| formula | case | functional | remark | result |
|---|---|---|---|---|
| a-HfO2 on a-InGaZnO4 | O atom (bonded to 1 Si at 1.66 Å, 1 Ga at 1.89 Å and 1 Zn at 1.99 Å; bonded to the added Si; 4.6 Å into the amorphous InGaZnO4 from the interface) at Si on Ga's site with added H (charge +2; 2.6 Å into the amorphous InGaZnO4 from the interface) in a stack | r²SCAN ΔSCF on HSE06 geometries | atoms' shifts narrowly missed their lab check; one small model of the interface; includes a wider rearrangement of the stack | core-level shift (CLS) of O 1s from its mean binding energy inside the pristine (defect-free) amorphous InGaZnO4 1.68 eV |
| MoO2Cl2 adsorbed on 4H-SiC(000-1) with monolayer H termination of the top C atoms | not dissociated, surface concentration 1.02E14 cm-2 | HSE06-D3//r²SCAN+rVV10 | not checked against measurements; the gap nearly closes, so it's sensitive to the cell and method | energy of adsorption, negative when adsorption is favorable -0.55 eV |
| amorphous Ga2O3 | Ga atom (bonded to 4 O; 2.99 Å from the defect) at interstitial H (charge -1; as H on metal; nearest metals Ga at 1.6 Å, Ga at 1.8 Å, Ga at 2.8 Å, Ga at 2.9 Å and Ga at 3.0 Å) | LAK on r²SCAN geometries | such values missed their lab check; a learned potential made the glass; usually not the lowest form at this charge | C_Q(⁷¹Ga) 21.8 MHz |
| amorphous oxide of Ga and Zn in the atomic ratio 1:5 | O atom (bonded to 4 Zn; 2.84 Å from the defect) at interstitial H (charge -1; as H on metal; nearest metals Zn at 1.6 Å, Zn at 1.7 Å, Zn at 2.7 Å, Zn at 2.9 Å and Zn at 3.0 Å) | r2SCAN meta-GGA | such values missed their lab check; a learned potential made the glass; usually not the lowest form at this charge; includes a lasting rearrangement of the glass | NQCC C_Q for ¹⁷O 3.05 MHz; electric field gradient asymmetry parameter 0.45 |
| the aqueous cleavage of the Ge-O bond of Ge(OGeH3)2(OH)-OGeH3 (a cluster model of GeO2) by acid hydrolysis with H3O⁺ | 3 further explicit waters, etchant at 1 mol/L, associative path | ωB97M-V/SMD//B3LYP-D4 | this method missed its lab check; probably too high, as the hydronium must stay beside the bond | ΔG of the reactant complex vs. separated reactants (25 °C) 20.3 kJ/mol; ΔG at 25 °C from the separated reactants to the first transition state (Ge–O bond formation with hydrogen transfer) 41.0 kJ/mol; ΔG for forming the first intermediate, an adduct, from the separate reactants at 25 °C 32.5 kJ/mol; G(INT2, adduct) − G(separated reactants) at 25 °C 34.1 kJ/mol; Gibbs free energy change for forming the third intermediate (adduct) from the isolated reactants at 25 °C 50.5 kJ/mol; ΔG of adduct intermediate IM4 with respect to the separate reactants at 25 °C 44.8 kJ/mol |
| aqueous-phase oxidation of Cd(OH)(H2O)2-SeH (a model cluster for CdSe) with Br2 at the Cd-Se bond | 3 additional explicit water molecules, 1 M etchant, stepwise oxidation | PBE0-D3(BJ)/SMD//B3LYP-D4 | this method missed its lab check; the vibrations don't confirm a saddle; includes the metal's uptake of water; the metal may hold too few waters | free-energy difference at 25 °C (fifth transition state, with Cd–Se cleavage, minus separated reactants) -110.5 kJ/mol |
| Al diffusion along the Σ11 (332)[1-10] symmetric tilt grain boundary in fcc Cu | - | DFT (PBEsol) | the same calculation in r2SCAN missed its lab check | diffusion activation energy along [1-10], including any defect formation 1.27 eV; diffusion activation energy along [11-3], including any defect formation 1.71 eV |
| the aqueous reaction SiH(CH3)3 + H2O → Si(OH)(CH3)3 + H2 | undissociated molecules at 1 mol/L in pure water, no explicit solvent | ωB97M-V/SMD//B3LYP-D4 | checked against only a few measurements | ΔG at 25 °C -78.4 kJ/mol; ΔE_elec of reaction -64.7 kJ/mol |